Simulation summary

TaRh2Ru (P4/mmm) / OFR2 (remark: doubtful: it includes the strain energy of another functional's geometry) / heat of formation: -0.47 eV/atom
K2TlVSe4 (I-42m) / DFT (PBEsol) / heat of formation: -0.84 eV/atom
Au-Zn-Ga compound AuZnGa (P-62m, hexagonal) / DFT (r2SCAN) / heat of formation: -0.13 eV/atom
Ca4NBiTe (Cmcm, orthorhombic) / r2SCAN+rVV10 / heat of formation: -1.42 eV/atom
W-Mo-Pt compound WMoPt2 (P4/mmm, tetragonal) / SCAN / heat of formation: -0.36 eV/atom
SrPd2SiAs (I4mm, tetragonal) / MS1 / heat of formation: -0.78 eV/atom
La4AsTe3 (Cmmm, orthorhombic) / DFT (LDA) / heat of formation: -1.63 eV/atom
InSc2Al2N5 (indium scandium aluminum nitride) (Imm2, orthorhombic) / DFT (r2SCAN) / heat of formation: -1.34 eV/atom
KInSiGeO6 (C2, monoclinic) / hybrid DFT (HSE06) / heat of formation: -2.12 eV/atom
Ca2PdPtN2 (calcium palladium platinum nitride) (Pmmm, orthorhombic) / SevenNet-l3i5 (machine-learned potential) / heat of formation: -0.67 eV/atom
NaAg2AlCl6 (sodium silver aluminum chloride) (R3, rhombohedral) / PET-OMat-S (machine-learned potential) / heat of formation: -1.29 eV/atom
SiSe2F5 (C2/m, monoclinic) / r2SCAN+D3(BJ) / heat of formation: -2.33 eV/atom